First-principles data

According to LDA, Cd₂Pb₂SSe₃ (space group P3m1) (remark: doubtful: it includes the strain energy of another functional's geometry) has a formation energy per atom of -0.39 eV/atom.
According to BLYP, ReNiB₂ (space group Amm2) (remark: doubtful: it includes the strain energy of another functional's geometry) has a formation energy per atom of -0.03 eV/atom.
At the r2SCAN level, La₂RhAu (space group Amm2) shows a formation energy per atom of -0.84 eV/atom.
According to r2SCAN+rVV10, Pb₂Zn₃S₂Te₃ (space group R3m) has a formation energy per atom of -0.48 eV/atom.